In₃Ga₃S₂Te₄ [No. 8] was studied in MACE-MPA-0+D3(BJ) (machine-learned potential), where its bulk modulus equals 22 GPa.
ordered Hf₃Al₀.₅Ga₀.₅N [No. 38] was studied in SevenNet-0 (machine-learned potential), where its bulk modulus equals 136 GPa.
the Fe-Mn-Pt-Ni compound Fe₈Mn₃Pt₂Ni₃ [No. 38] was studied in SevenNet-0 (machine-learned potential) (remark: doubtful: it relaxed to a cell whose proportions differ from the given one's by over 8%), where its bulk modulus equals 142 GPa.
the Nb-Pt compound NbPt₂ [No. 227] was studied in DFT (PBEsol), where its bulk modulus equals 267 GPa.
the Ba-Mg-Ag compound BaMgAg [No. 129] was studied in r2SCAN meta-GGA, where its bulk modulus equals 22 GPa.
AuSnSb (gold tin antimonide) [No. 156] was studied in DFT (PBEsol), where its bulk modulus equals 63 GPa.
Fe2Ni9Ge [P4/mmm] was studied in DFT (PBEsol), where its bulk modulus equals 220 GPa.
Al4MnPd5 [P4/mmm] was studied in r2SCAN meta-GGA (remark: not the ground state), where its bulk modulus equals 159 GPa.
ScZrP2 [R-3m] was studied in r2SCAN meta-GGA, where its bulk modulus equals 121 GPa.
Hf₅ZrSe₃ (hafnium zirconium selenide) [No. 146] (using the Hf₅ZrS₃ cell parameters) was studied in DFT (PBEsol), where its bulk modulus equals 171 GPa.
Within PET-OMat-S+D3(BJ) (machine-learned potential), Li₆AsBi [No. 187] is found to have a bulk modulus of 33 GPa.
Within r2SCAN meta-GGA, Sc3Cu2Ag3 [P-62m] is found to have a bulk modulus of 92 GPa.
the Sr-Zn-Sn compound Sr₃Zn₂Sn₂ [No. 71] was studied in SevenNet-0 (machine-learned potential), where its bulk modulus equals 33 GPa.
Within SevenNet-0 (machine-learned potential), VPd2Au [R-3m] is found to have a bulk modulus of 151 GPa.
Within PET-MAD-S 1.6 (machine-learned potential), ordered Pt₂CdIn₀.₅Ga₀.₅ [No. 123] is found to have a bulk modulus of 144 GPa.
Within SevenNet-0 (machine-learned potential), ZnY₂SnN₄ (zinc yttrium tin nitride) [No. 121] is found to have a bulk modulus of 110 GPa.
Within SevenNet-0 (machine-learned potential), the Mn-Fe-Pt compound MnFe₅Pt₆ [No. 65] (using the MnFe₅Ni₆ cell parameters) is found to have a bulk modulus of 735 GPa.
Within SevenNet-0+D3(BJ) (machine-learned potential), Li₂HgSiS₂Se₂ [No. 42] is found to have a bulk modulus of 36 GPa.
Within r2SCAN meta-GGA, the Ti-W compound TiW₄ [No. 87] is found to have a bulk modulus of 267 GPa.
BaSrCuAsO [No. 2] was studied in SevenNet-0+D3(BJ) (machine-learned potential), where its bulk modulus equals 41 GPa.
Within rVV10, ordered MgPb₂I₅.₅Br₀.₅ [No. 6] is found to have a bulk modulus of 17 GPa.
TlBiSTe [No. 160] was studied in SevenNet-0 (machine-learned potential), where its bulk modulus equals 27 GPa.
Within r2SCAN meta-GGA, the Mg-Pt-Pd-Zn compound Mg₄Pt₂PdZn [No. 166] is found to have a bulk modulus of 105 GPa.
KNa₂P (potassium sodium phosphide) [No. 160] was studied in PET-MAD-S 1.6 (machine-learned potential), where its bulk modulus equals 16 GPa.
Within r2SCAN meta-GGA, PbPtN (lead platinum nitride) [No. 131] is found to have a bulk modulus of 101 GPa.
Within DFT (PBEsol), CaLaRh₄Ge₄ (calcium lanthanum rhodium germanide) [No. 123] is found to have a bulk modulus of 124 GPa.
Within r2SCAN meta-GGA, Au₂SiSe₃ [No. 9] is found to have a bulk modulus of 19 GPa.
the Mn-Co-Pt-Ni compound Mn₃CoPtNi₇ [No. 25] was studied in PET-OMat-S (machine-learned potential), where its bulk modulus equals 154 GPa.
Li3N [Pm-3m] was studied in DFT-LDA, where its bulk modulus equals 46 GPa.
MgSn₂Se₃ (magnesium tin selenide) [No. 15] was studied in MACE-MPA-0 (machine-learned potential), where its bulk modulus equals 47 GPa.
AlNiO₃ (aluminum nickel oxide) [No. 161] (using the TiNiO₃ cell parameters) was studied in MACE-MPA-0 (machine-learned potential), where its bulk modulus equals 106 GPa.
Within DFT-LDA, diarsenic triselenide (As₂Se₃) [No. 164] is found to have a bulk modulus of 46 GPa. As measured, As2Se3 (amorphous) has a bulk modulus of 14 GPa (adiabatic).